{"compound": "Mg₃WN₄", "space_group": "Pmn2₁", "method": "r²SCANh", "theoretical electronic band gap [eV]": 4.86}
{"compound": "Fe₂Pd₆Cu", "space_group": "Fmmm", "method": "r2SCAN meta-GGA", "theoretical electronic band gap [eV]": 0.00}